Within r2SCAN meta-GGA, a neutral Si vacancy in barium thiosilicate (P2_1/m) (28-atom cell, from the pure elements) is found to have an E_f of 4.9 eV.
A neutral Sc-on-Zn antisite (site 1 of 2) in ScZn2BiO6 (R3) (40-atom cell, from the pure elements) was studied in GGA-PBEsol, where its E_f equals -5.4 eV.
Within r2SCAN meta-GGA, the neutral Mo self-interstitial in WMo2VTe8 (P-6m2) (36-atom cell, from the pure elements) (remark: doubtful: it includes the strain energy of another functional's geometry) is found to have an E_f of 1.7 eV.
A neutral Zn vacancy (next to 2 Mg, 1 Ni and 9 Zn) in MgNiZn11 (P-1) (26-atom cell, from the pure elements) was studied in GGA-PBEsol, where its E_f equals 0.5 eV.
Within r2SCAN meta-GGA, neutral vanadium on the Ti site (site 2 of 2) in ZrTi2VN4 (F222) (32-atom cell, from the pure elements) (remark: doubtful: it includes the strain energy of another functional's geometry) is found to have an E_f of 1.6 eV.
The neutral Cu self-interstitial in Au5Ag2Cu (C2/m) (32-atom cell, from the pure elements) was studied in GGA-PBEsol, where its E_f equals 2.0 eV.
A neutral Mg vacancy (next to 2 Al, 8 Mg and 2 Zn) in Mg6ZnAl (C2/m) (32-atom cell, from the pure elements) was studied in mBEEF (remark: doubtful: it includes the strain energy of another functional's geometry), where its E_f equals 0.8 eV.
Neutral In on the P site in In3GaPAs3 (P1) (32-atom cell, from the pure elements) was studied in DFT-LDA (remark: doubtful: it includes the strain energy of another functional's geometry), where its E_f equals 2.1 eV.
Neutral As on the Mg site in CsMg2Zn2As3 (P-4m2) (32-atom cell, from the pure elements) was studied in PET-OMat-S (machine-learned potential), where its E_f equals 2.3 eV.
Within r2SCAN meta-GGA, a neutral Se vacancy in CdHgZn2Se4 (P-42m) (32-atom cell, from the pure elements) (remark: doubtful: it includes the strain energy of another functional's geometry) is found to have an E_f of 2.0 eV.
Within BEEF-vdW, a neutral Hg interstitial in Hg5ZnS6 (P3m1) (36-atom cell, from the pure elements) (remark: doubtful: it includes the strain energy of another functional's geometry) is found to have an E_f of 2.0 eV.
Neutral Ga on the Cu site in Cu2Ga2SeTe3 (C2) (32-atom cell, from the pure elements) was studied in HSE06 hybrid DFT (remark: doubtful: it includes the strain energy of another functional's geometry), where its E_f equals 2.2 eV.
Within GGA-PBEsol, a neutral B interstitial in Sc2Co3Al (R-3m) (24-atom cell, from the pure elements) is found to have an E_f of 0.1 eV.
A neutral Hf vacancy in HfMoCr4 (F-43m) (24-atom cell, from the pure elements) was studied in BEEF-vdW, where its E_f equals 4.1 eV.
Within r²SCAN+rVV10+SOC, a neutral Nb vacancy (site 1 of 3) in ordered Ta0.125Nb0.875 (I4/mmm) (32-atom cell, Ta-rich) is found to have an E_f of 3.2 eV.
A neutral Pd vacancy (site 4 of 5) in NbPd14Zn (P4/mmm) (32-atom cell, from the pure elements) was studied in r2SCAN meta-GGA, where its E_f equals 1.2 eV.
A neutral W vacancy in HfW2Fe9 (R-3m) (36-atom cell, from the pure elements) was studied in r²SCAN+rVV10, where its E_f equals 3.3 eV.
Within DFT-LDA, a neutral Ni vacancy (site 2 of 2) in Pd2Ni2AgIn5 (P3m1) (30-atom cell, from the pure elements) (remark: doubtful: it includes the strain energy of another functional's geometry) is found to have an E_f of 0.5 eV.
A neutral U vacancy in UV2 (Fd-3m) (24-atom cell, V-rich) was studied in HSE06 hybrid DFT (remark: doubtful: it includes the strain energy of another functional's geometry), where its E_f equals 5.4 eV.
Within SCAN, neutral Te on the Ge site (next to 1 Se and 5 Te) in Sn2Ge4SeTe5 (Pm) (48-atom cell, from the pure elements) (remark: doubtful: it includes the strain energy of another functional's geometry) is found to have an E_f of 1.0 eV.
Within MS-B86bl, a neutral Bi vacancy in CaBi2O6 (P-31m) (27-atom cell, from the pure elements) (remark: doubtful: it includes the strain energy of another functional's geometry) is found to have an E_f of 6.2 eV.
Within PET-OMat-S+D3(BJ) (machine-learned potential), neutral Ca on the Sb site in CaSb (P6_3/mmc) (32-atom cell, Sb-rich) is found to have an E_f of 3.0 eV.
Within r²SCAN+SOC, a neutral Hg interstitial in CdHg2Te3 (Pmm2) (24-atom cell, from the pure elements) (remark: doubtful: it includes the strain energy of another functional's geometry) is found to have an E_f of 1.4 eV.
Neutral Zn on the Ga site (site 3 of 3) in Ba2ZnGa4Ge3 (P-4m2) (30-atom cell, from the pure elements) was studied in r²SCAN+SOC (remark: doubtful: it includes the strain energy of another functional's geometry), where its E_f equals 0.1 eV.